formula; space group; method; cell volume per atom [Å³/atom]
Mo2 Ta2 V1; R-3m, No. 166; PET-MAD-S 1.6 (machine-learned potential); 16.2
Si1 Ti3 Zn2; P4/mmm, No. 123; LAK; 15.5